Computed values

Task: estimate the PBEsol on HSE06 geometries result for Cl on O's site in cubic Y2O3 [Ia-3] (charge 0, spin 1/2, about C1 symmetry, nucleus: Y with 6 O at 2.24 to 2.38 Å, 3.65 Å from the atom with the most spin) (remark: hardly checked against measurements for such a metal; the orbital term is left out, and may be large; the isotropic part lacks core polarization).
Answer: ⁸⁹Y isotropic hyperfine coupling constant -17.2 MHz and ⁸⁹Y dipolar hyperfine coupling constant T (A∥ = A_iso + 2T) -2.31 MHz